{"compound": "Ga1 Ge2 Y4", "space_group": "I-42d, No. 122", "method": "DFT-r2SCAN", "Fermi velocity [10⁵ m/s]": 2.14}
{"compound": "Zr6Ti4Sb7", "space_group": "P-31m", "method": "DFT-r2SCAN", "Fermi velocity [10⁵ m/s]": 2.22}
{"compound": "Nb2V3Ga", "space_group": "R-3m", "method": "DFT-r2SCAN", "Fermi velocity [10⁵ m/s]": 2.29}
{"compound": "La4 Pb2 Ru1", "space_group": "I-42d, No. 122", "method": "DFT-r2SCAN", "Fermi velocity [10⁵ m/s]": 1.72}
{"compound": "Os1 Si2 Y2", "space_group": "C2/m, No. 12", "method": "DFT-r2SCAN", "Fermi velocity [10⁵ m/s]": 2.88}
{"compound": "Ir1 Nb1 Si1", "space_group": "Pnma, No. 62", "method": "DFT-r2SCAN", "Fermi velocity [10⁵ m/s]": 3.22}
{"compound": "La1 Pt5", "space_group": "P6/mmm, No. 191", "method": "DFT-r2SCAN", "Fermi velocity [10⁵ m/s]": 5.16}
{"compound": "Co2 Pa1 U1", "space_group": "Pmma, No. 51", "method": "DFT-r2SCAN", "Fermi velocity [10⁵ m/s]": 3.34}